{"formula": "an isolated pair of neutral Lu and Hg atoms", "case": "lowest electronic state found, classical scattering by the repulsive part of the potential, by centre-of-mass energy", "xc": "scalar-relativistic LDA", "remark": "not checked against measurements", "momentum-transfer cross section (at 100 eV) [Å²]": 5.55, "momentum-transfer cross section (at 300 eV) [Å²]": 3.65, "momentum-transfer cross section (at 1000 eV) [Å²]": 2.18, "momentum-transfer cross section (at 3000 eV) [Å²]": 1.29}
{"formula": "free pair of neutral lutetium and tantalum atoms", "case": "lowest-lying state found, classical elastic scattering, repulsive part of the interaction, vs. relative kinetic energy", "xc": "scalar-relativistic ωB97M-V", "remark": "not checked against measurements", "momentum-transfer cross section (at 100 eV) [Å²]": 5.05, "momentum-transfer cross section (at 300 eV) [Å²]": 3.39, "momentum-transfer cross section (at 1000 eV) [Å²]": 2.06, "momentum-transfer cross section (at 3000 eV) [Å²]": 1.23}
{"formula": "an isolated pair of neutral Lu atoms", "case": "lowest electronic state found, classical scattering by the repulsive part of the potential, by centre-of-mass energy", "xc": "scalar-relativistic CCSD(T)", "remark": "not checked against measurements", "momentum-transfer cross section (at 100 eV) [Å²]": 5.08}